Simulation summary

Compound	Case	Theory	net Bader charge on Ba in the ground state [e]
monoclinic HfO$_2$	barium–nitrogen defect pair ($\mathrm{Ba_{Hf}}$–$\mathrm{N_{O}}$), charge -1, on the O site with 3 Hf at 2.04 to 2.14 Å, atom: Ba with 8 O at 2.38 to 3.33 Å and 1 N at 2.66 Å, part of the defect	r²SCAN	1.58